Crystal, Space group, System, Functional, Remark, Result
Ti4RuNi3, "P4/mmm, No. 123", "molybdenum replacing ruthenium, 1 out of 4", SOGGA, doubtful: it includes the strain energy of another functional's geometry, substitution energy 0.82 eV
orthorhombic MgGeN2, "Pna2_1, No. 33", "iridium replacing germanium, 1 out of 8", MS2, doubtful: it includes the strain energy of another functional's geometry, substitution energy 5.09 eV
ordered RuGe0.2Si0.8, "P4/mmm, No. 123", -, r2SCAN meta-GGA, -, volume 12.6 Å³/atom
MoCo2Pt, "I-4m2, No. 119", -, EAM (force field), -, volume 13.2 Å³/atom
Heusler NbCo2Al, "Fm-3m, No. 225", "tungsten replacing niobium, 1 out of 8", r2SCAN meta-GGA, -, density of states within about 0.4 eV of the Fermi level 0.205 states/eV per atom; spin polarisation near the Fermi level 93.25 %; net spin moment of the cell 17 μB; largest spin moment on one atom 1.232 μB
In5AsSb4, Cm, "(010) surface, 4.6 Å film", HISS+SOC, -, calculated band gap 1.80 eV
Sc2Ti2Sn2N(001) slab, "I4/mmm, No. 139", 7.4 Å thick film, r2SCAN meta-GGA, -, mean distance to the nearest neighbour 2.372 Å; distance between the film's outermost nuclei 4.440 Å; shortest distance between two atoms 2.087 Å
Sc2Ir5B2Si, "P4/mbm, No. 127", "neutral scandium-on-iridium antisite (4-fold site), supercell size: 40 atoms", MVS, -, density of states within about 0.4 eV of the Fermi level 0.238 states/eV per atom
CrSCl, "Pmmn, No. 59", -, rVV10, -, net magnetic moment 1.00 μB/atom
Lu2Si2O7, "C2/m, No. 12", "selenium replacing silicon, 1 out of 6", HSE06 hybrid DFT, -, lattice constant a 6.849 Å; lattice constant b 8.859 Å; lattice constant c 4.751 Å; mean distance from the doped site to its 4 nearest neighbours 1.846 Å; change in volume per atom 0.799 %
IrIn3, Cmcm, "(010) surface, 9.6 Å film", r2SCAN meta-GGA, -, mean distance to the nearest neighbour 2.765 Å; distance between the film's outermost nuclei 8.462 Å; shortest distance between two atoms 2.736 Å
Sc2PBi(11-20) slab, "R-3m, No. 166", 5.7 Å thick film, BEEF-vdW, doubtful: it includes the strain energy of another functional's geometry, surface energy 1.15 J/m2
Sc4GeTe3, "Cmmm, No. 65", "bromine replacing tellurium (site 2 of 2), 1 out of 12", r2SCAN meta-GGA, -, density of states within about 0.4 eV of the Fermi level 0.514 states/eV per atom
CaRuRhC2, "I-4m2, No. 119", -, PET-OMAD-S (machine-learned potential), -, formation energy 0.04 eV/atom
delafossite PdCoO2, "R-3m, No. 166", "boron replacing cobalt, 1 out of 7", r2SCAN meta-GGA, -, lattice constant a 2.802 Å; lattice constant c 17.91 Å; mean distance from the doped site to its 6 nearest neighbours 1.972 Å; change in volume per atom -0.790 %
K2Pt(110) slab, "Fm-3m, No. 225", 10.6 Å thick film, GW (G₀W₀@r2SCAN), -, calculated smallest direct gap 2.493 eV